compound, space group, theory, result, experiment
Al2Pd3Zn, Pmma, r2SCAN meta-GGA, mass density 8.60 g cm⁻³; atomization energy per atom 4.29 eV/atom; density of states at the Fermi level 0.331 per eV per atom, -
B2RuV, Pmc2_1, r2SCAN meta-GGA, mass density 7.72 g cm⁻³; energy relative to competing phases 112 meV/atom; atomization energy per atom 6.36 eV/atom; density of states at the Fermi level 0.67 per eV per atom, -
SSeSi, P2_1/c, vdW-DF-cx, mass density 3.13 g cm⁻³; energy relative to competing phases 7 meV/atom, "SSeSi (phase not stated): density 2.63 g/cm³ (orthorhombic, shock-synthesised)"
Al2CuS4, Fd-3m, r2SCAN meta-GGA, mass density 3.36 g cm⁻³; energy relative to competing phases 47 meV/atom; atomization energy per atom 4.23 eV/atom; density of states at the Fermi level 0.53 per eV per atom, -
CoHfSn, P-62m, r2SCAN meta-GGA, mass density 11.44 g cm⁻³; energy relative to competing phases 13 meV/atom; atomization energy per atom 5.16 eV/atom; density of states at the Fermi level 0.21 per eV per atom, -
O4SiW, I4_1/amd, r²SCAN+U, mass density 7.23 g cm⁻³, -
BaO6ThV2, P2_1/m, r²SCAN+U, mass density 7.54 g cm⁻³; energy relative to competing phases 30 meV/atom, -
Ac3Bi4Th, Cmmm, r2SCAN meta-GGA, mass density 9.31 g cm⁻³; energy relative to competing phases 0 meV/atom; atomization energy per atom 4.36 eV/atom; density of states at the Fermi level 0.32 per eV per atom, -